Computed values

Crystal, Symmetry, System, Method, Result, experiment
NaCu3O2, Ibam, "temperature: 900, bands: hse06, carriers: electrons, doping: 19", strained cells' stresses (r2SCAN+U), P-wave modulus (AMSET input) 113 GPa, -
BiHfVO6, "P21212, #18", -, "an optimally tuned hybrid (PBE-based, with a spin-orbit correction)", theoretical band gap indirectness (E_dir − E_g) from the optimally tuned hybrid 0.00 eV, -
In2Se3, P63mc, -, DFT-r2SCAN, ΔE_f -0.7 eV/atom, In2Se3 (hexagonal): formation enthalpy = -343 kJ/mol
NiCuAl3, "Cmcm, #63", -, DFT-r2SCAN, mean atomic volume 14 Å³/atom, -
MgAl2S4, Imma, -, DFT-r2SCAN, shear modulus 12 GPa; Young's modulus (Y) 32 GPa, -
Hf2TaPt6, "Cmcm, #63", -, DFT-r2SCAN, ΔE_f -1.0 eV/atom, -
BaHgGeSe4, Ama2, -, strained cells' stresses (r2SCAN+rVV10), P-wave modulus (AMSET input) 53 GPa, -
rhombohedral Al4C3, "R-3m, #166", -, "G0W0@r2SCAN, with spin-orbit coupling where it matters, averaged at 300 K, over all directions", average electron effective mass m_e* from G0W0 0.37 m_0, -
niccolite (NiAs), -, -, G0W0@r2SCAN, hot-electron lifetime at 2 eV (G0W0) 6.0 fs; hot-electron inelastic mean free path at 2 eV calculated with G0W0 5.2 nm; hot-electron inelastic mean free path at 5 eV calculated with G0W0 3.0 nm; hot-hole lifetime at 2 eV (G0W0) 5.4 fs; inelastic mean free path (IMFP) of 2 eV holes from G₀W₀ 0.8 nm, -
ordered AgCdGaTe1.5Se1.5, "C2, #5", "gap: G0W0, wavelength: 248, period: 100, width: 30, height: 150", "Meep, on r2SCAN with the gap of G0W0@r2SCAN", wire-grid polarizer extinction ratio at 248 nm 60.2 dB; transmittance of the wire-grid polariser at a wavelength of 248 nm 41 %, -
ordered Cs3CuSiTe3.5Se0.5, "Pm, #6", -, DFT-r2SCAN, bulk modulus B 11 GPa, -
BaGa4 (101), "I4/mmm, #139", -, r2SCAN+rVV10, surface energy per unit area 1.0 J m⁻², -
Ba6Sr4Mg2Ga2OsTa2W3O30, "Immm, #71", -, r2SCAN+U, bulk modulus B 159 GPa, -
NaCuO2 (100), "Pnnm, #58", -, DFT-r2SCAN, surface energy per unit area 0.4 J m⁻², -
Li6LaSb3, "R-3m, #166", "temperature: 900, bands: hse06, carriers: electrons, doping: 19", "strained cells' levels (r2SCAN, without spin-orbit coupling)", deformation potential constant E_1 for electrons 2.4 eV, -
Sc2TiB4N, "R-3m, #166", spin-orbit: if heavy, DFT-r2SCAN, "ρ(300 K) for 8 nm × 8 nm wire (r2SCAN, SOC-corrected where applicable) 29.7 μΩ·cm", -
La5Rh3, "I-4, #82", -, DFT-r2SCAN, Young's modulus (Y) 40 GPa, -
Mg2CdAs2, "P3m1, #156", -, r2SCAN+rVV10, net spin moment 0.0 μB/atom, -
Rb2Au2SnSe2S2, Pbcn, temperature: 300, "Boltzmann equation in PET-MAD, on a structure that the potential relaxed and DFT didn't", "directionally averaged lattice contribution to the thermal conductivity at room temperature (MLFF + BTE) 0.32 W/(m K); maximum directional lattice thermal conductivity κ_lat at room temperature (BTE with MLIP force constants) 0.47 W/(m K); κ_L along the lowest-κ direction at room temperature (MLIP, BTE) 0.19 W/(m K); κ_L,max/κ_L,min at room temperature (MLIP, BTE) 2.41; Tr(κ_L)/3 of the isotope-pure crystal at room temperature from the phonon Boltzmann equation with an ML interatomic potential 0.33 W/(m K); average phonon broadening relative to mode frequency at room temperature from the BTE with a machine-learning force field 5.94 %", -
Cd2PI, I-42d, -, r2SCAN+rVV10, shear modulus 11 GPa; Young's modulus (Y) 31 GPa, -
half-Heusler HfIrSb, "F-43m, #216", temperature: 300, Boltzmann equation in r2SCAN, "mean κ_lat at room temperature obtained by solving the phonon Boltzmann equation with r2SCAN force constants 21.92 W/(m K); lattice contribution to the thermal conductivity along the least conducting axis at room temperature, calculated by solving the BTE with the r²SCAN functional 21.92 W/(m K); κ_L anisotropy (max/min) at room temperature from the r²SCAN phonon BTE 1.00; r2SCAN Boltzmann-equation mean phonon linewidth relative to frequency at room temperature 0.27 %; off-diagonal share of the lattice thermal conductivity at room temperature from r2SCAN Boltzmann transport 0.31 %", -
Sr2Ir, Fm-3m, -, r2SCAN+rVV10, net spin moment 0.0 μB/atom, -
Sr2Ta2O7, Fd-3m, (111) surface, DFT-r2SCAN, surface energy per unit area 1.4 J m⁻², -
Ti3O3N2, "Cmcm, #63", -, DFT-r2SCAN, crystal density 3.99 g/cc; energy relative to competing phases 14 meV atom⁻¹; atomization energy per atom 6.62 eV/atom, -